First-principles data

W4Nb3Mo [Cm], -0.75% biaxial strain in the (001) plane
functional: HSE
computed band gap: 0.0 eV

LaSc2Al3 [P4/mmm]
functional: HSE
elastic stiffness constant C33: 103.3 GPa
elastic stiffness constant C44: 76.28 GPa
Poisson's ratio (Hill): 0.237